Simulation summary

m-HfO2, complex formed by a fluorine dopant on an oxygen site and nitrogen at an interstitial site by HSE06 (remark: F_O–N_i can rearrange into a lower defect) => net spin moment at charge +4 0 μ_B, net spin moment at charge +3 1 μ_B, net spin moment at charge +2 0 μ_B, net spin moment at charge 0 0 μ_B